Computed values

[PBEsol on HSE06 geometries] cubic Y2O3, oxygen vacancy adjacent to an oxygen vacancy (V_O–V_O), charge +1, spin 1/2, about C2 symmetry, nucleus: Y with 5 O at 2.18 to 2.30 Å, 3.62 Å from the atom with the most spin, mean of 2 alike (remark: hardly checked against measurements for such a metal; the orbital term is left out, and may be large; the isotropic part lacks core polarization): isotropic ⁸⁹Y hyperfine coupling a = -22.7 MHz, axial ⁸⁹Y hyperfine coupling b (A∥ = a + 2b) = -4.23 MHz